| Compound | System | Theory | Remark | Result |
|---|---|---|---|---|
| amorphous SiO$_{2}$ (4.1 OH/nm²) | etch step (*O)2SiF(OH) + HF(g) → (*O)2SiF2 + H2O(g) (HF replacing OH), starting geometry around one Si atom: Si-F bond of 1.59 Å, Si-O bonds of 1.59, 1.61 and 1.63 Å, in a cell of 1.45 nm² | transition-state theory on HSE06-D3(BJ)//r2SCAN+rVV10 | r2SCAN+rVV10 missed its lab check on barriers; one patch of a glass that a learned potential made; one site of one small amorphous model; the reference surface relaxed to a lower form; the surface is metastable, as it has a lower form | log10 r (r in s⁻¹ per free site) from the gas phase at 1 Torr, 25 °C -6.1; log10 r (r in s⁻¹ per free site) from the gas phase at 1 Torr, 250 °C -2.6; log10 r (r in s⁻¹ per free site) from the gas phase at 1 Torr, 600 °C -0.6; log10 of the kinetic constant in s⁻¹ for the adsorbed molecule passing over the barrier at 25 °C -3.0; log10 of the kinetic constant in s⁻¹ for the adsorbed molecule passing over the barrier at 250 °C 3.4; log10 of the kinetic constant in s⁻¹ for the adsorbed molecule passing over the barrier at 600 °C 6.7 |
| H-covered Si(001)-2×1, strained by −3.0% in its plane | reaction Ge2H6(g) + H* → GeH3* + GeH4(g) (exchange with a surface group; the two bonds swap partners) at a surface Si atom, 2.22 nm² cell | transition-state theory on ωB97M-V//r2SCAN+rVV10 | not checked against measurements; a lower path may exist | log10 r (r in s⁻¹ per free site), from the gas phase at 1 Torr and 400 °C -17.9; log10 r (r in s⁻¹ per free site), from the gas phase at 1 Torr and 600 °C -13.1; log10 r (r in s⁻¹ per free site), from the gas phase at 1 Torr and 800 °C -10.0; log10 r (r in s⁻¹ per free site), from the gas phase at 1 Torr and 1000 °C -7.9; log10[k(400 °C)/s⁻¹], starting from the adsorbed state -9.8; log10[k(600 °C)/s⁻¹], starting from the adsorbed state -4.4 |
| otherwise H-covered Si(001)-2×1 with rebonded SB steps | reaction SiH3CH3(g) → SiH2CH3* + H* (dissociative adsorption; SiH2CH3 goes to the Ge atom and H to the Si atom) at two neighbouring rebonded atoms at a step's foot (bare Si and bare Ge), 4.73 nm² cell | transition-state theory on HSE06-D3(BJ)//r2SCAN+rVV10 | r2SCAN+rVV10 missed its lab check on barriers | log10 r (r in s⁻¹ per free site), from the gas phase at 1 Torr and 400 °C 4.7; log10 r (r in s⁻¹ per free site), from the gas phase at 1 Torr and 600 °C 4.1; log10 r (r in s⁻¹ per free site), from the gas phase at 1 Torr and 800 °C 3.8; log10 r (r in s⁻¹ per free site), from the gas phase at 1 Torr and 1000 °C 3.6; log10[k(400 °C)/s⁻¹], starting from the adsorbed state 10.4; log10[k(600 °C)/s⁻¹], starting from the adsorbed state 10.9 |
| Ge(100)-(2×1), with one H on each dimer atom | etch step (*Ge)2(*GeH)GeH + CF2(g) → (*Ge)2GeH-CF2-*GeH (CF2 inserting into the Ge-Ge dimer bond), 1.28 nm² cell | transition-state theory on HSE06-D3(BJ)//r2SCAN+rVV10 with a ωB97M-V cluster correction | r2SCAN+rVV10 missed its lab check on barriers | log₁₀ of the barrier-crossing rate (s⁻¹ per free site) from the gas phase at 25 °C and 1 Torr -15.9; log₁₀ of the barrier-crossing rate (s⁻¹ per free site) from the gas phase at 250 °C and 1 Torr -8.5; log₁₀ of the barrier-crossing rate (s⁻¹ per free site) from the gas phase at 600 °C and 1 Torr -4.4; log base 10 of the per-second reaction rate constant of the adsorbed species at 25 °C -7.7 |
| β-Si$_{3}$N$_{4}$(0001) surface with 6.0 NH$_{2}$/nm² and 6.0 NH/nm² | reaction N-H* + SiH3(NMe2) → N-SiH3* + HNMe2 (first ligand exchange), lateral cell size 1.50 nm² | transition-state theory on HSE06-D3(BJ)//r2SCAN+rVV10 with a CCSD(T) cluster correction | r2SCAN+rVV10 missed its lab check on barriers | log10 of the barrier-crossing rate in s⁻¹ per vacant site from the gas phase at 100 °C and 1 Torr -10.6; log10 of the barrier-crossing rate in s⁻¹ per vacant site from the gas phase at 200 °C and 1 Torr -8.3; log10 of the barrier-crossing rate in s⁻¹ per vacant site from the gas phase at 300 °C and 1 Torr -6.8; log10 of the barrier-crossing rate in s⁻¹ per vacant site from the gas phase at 400 °C and 1 Torr -5.7; base-10 log of the elementary-step rate constant, in s⁻¹, from the adsorbed initial state at 100 °C -3.9; base-10 log of the elementary-step rate constant, in s⁻¹, from the adsorbed initial state at 200 °C -0.6 |